DFT results

We ran RPA on L21 MnCo<sub>2</sub>Si (on the r2SCAN structure) and found that its cohesive energy is 4.20 eV per atom.
We ran r2SCAN on L12 AlZr<sub>3</sub> and found that its cohesive energy is 5.48 eV per atom.
We ran r2SCAN on seligmannite (CuPbAsS<sub>3</sub>) and found that its cohesive energy is 3.48 eV per atom.
We ran r²SCAN+rVV10 on orthorhombic ZnEuGeS<sub>4</sub> (space group Fddd, #70) and found that its cohesive energy is 4.06 eV per atom.